reduced-density amorphous InGaZnO4 (ρ = 5.24 g cm⁻³), Zn atom (with a share of the trapped electrons; neighbours O at 1.94 and 2.07 Å; nearest metal Ga at 2.51 Å; 1.57 Å from the defect) at an O vacancy (charge 0; the missing O was bonded to 1 In, 1 Ga and 1 Zn; nearest metals Zn at 1.6 Å, Ga at 1.8 Å, In at 2.5 Å, Zn at 2.6 Å and In at 3.1 Å); r²SCAN (remark: such values missed their lab check; a learned potential made the glass); ⁶⁷Zn C_Q: 33.7 MHz; quadrupole asymmetry parameter η: 0.83